- Cd3SnTe4 (No. 121), at the lattice parameters of Zn3SnTe4: r²SCAN (remark: without LO-TO splitting) highest phonon wavenumber at q = 0 (without LO–TO splitting) 188 cm-1
- AuInGeO4 (No. 82): GGA-PBEsol (remark: without LO-TO splitting) highest phonon wavenumber at q = 0 (without LO–TO splitting) 717 cm-1
- boron triiodide (No. 176), under 6 GPa: HSE06+D3 (remark: without LO-TO splitting) highest phonon wavenumber at q = 0 (without LO–TO splitting) 736 cm-1
- ZrMoS4 (No. 6): HSE06+D3(BJ) (remark: without LO-TO splitting) highest phonon wavenumber at q = 0 (without LO–TO splitting) 418 cm-1
- alpha-Al4SiC4, +1% axial strain in the [1-100] direction: GGA-PBEsol (remark: without LO-TO splitting) highest phonon wavenumber at q = 0 (without LO–TO splitting) 889 cm-1
- Ta5Mo (No. 12): GGA-PBEsol (remark: without LO-TO splitting) highest phonon wavenumber at q = 0 (without LO–TO splitting) 206 cm-1
- IrPt3Rh4 (No. 166), under 4.5 GPa: r²SCAN (remark: without LO-TO splitting) highest phonon wavenumber at q = 0 (without LO–TO splitting) 239 cm-1
- ZnCdSn2P3As (No. 1): HSE (remark: without LO-TO splitting) highest phonon wavenumber at q = 0 (without LO–TO splitting) 349 cm-1
- AlB2N3 (No. 156), under 5 GPa: r²SCAN (remark: without LO-TO splitting) highest phonon wavenumber at q = 0 (without LO–TO splitting) 1192 cm-1
- B4P3Sb (No. 156): GGA-PBEsol (remark: without LO-TO splitting) highest phonon wavenumber at q = 0 (without LO–TO splitting) 793 cm-1
- TaNbCS2 (No. 12), at the lattice parameters of TaNbCSe2: r2SCAN+D3(BJ) (remark: without LO-TO splitting) highest phonon wavenumber at q = 0 (without LO–TO splitting) 591 cm-1
- Ga2AlN2P (No. 44), +0.5% biaxial strain parallel to (100): GGA-PBEsol (remark: without LO-TO splitting) highest phonon wavenumber at q = 0 (without LO–TO splitting) 640 cm-1
- MnNi3S4 (No. 215), -2.25% biaxial strain parallel to (110): GGA-PBEsol (remark: without LO-TO splitting) highest phonon wavenumber at q = 0 (without LO–TO splitting) 449 cm-1
- AuCuF6 (No. 148): LDA (remark: doubtful: it relaxed to a cell whose proportions differ from the given one's by over 8%; without LO-TO splitting) highest phonon wavenumber at q = 0 (without LO–TO splitting) 542 cm-1
- CaZnO2 (No. 152): r2SCAN+D3(BJ) (remark: without LO-TO splitting) highest phonon wavenumber at q = 0 (without LO–TO splitting) 637 cm-1
- CsCl-type potassium hydride: optPBE-vdW (remark: without LO-TO splitting) highest phonon wavenumber at q = 0 (without LO–TO splitting) 408 cm-1